Simulation summary

| Formula | Symmetry | Functional | Speed of sound (shear waves, polycrystal) [km s⁻¹] | Debye temperature from elastic constants [K] |
|---|---|---|---|---|
| BaAu2SiO3Se | P1 | PBEsol | 1.376 | 172.0 |